DFT results

Calculations on BaPt2GaSi (P4/nmm) with DFT (r2SCAN) yield a Ba 5d contribution to N(E_F) in states per eV per Ba atom of 0.66, a Pt 5d contribution to N(E_F) in states per eV per Pt atom of 0.34, a Ga 4s contribution to N(E_F) in states per eV per Ga atom of 0.052, a Ga 4p contribution to N(E_F) in states per eV per Ga atom of 0.89 and a Si 3p contribution to N(E_F) in states per eV per Si atom of 0.57.

Calculations on C6H6AgNO4 (P2_1/c) with r2SCAN+rVV10 yield a 4d orbital population per Ag atom (occupied states) of 9.8, an occupied Ag 4d band center relative to the valence band maximum of -2.22 eV, a 2p orbital population per C atom (occupied states) of 2.4, an occupied C 2p band center relative to the valence band maximum of -5.50 eV, a 2p orbital population per O atom (occupied states) of 4.7 and an occupied O 2p band center relative to the valence band maximum of -3.90 eV.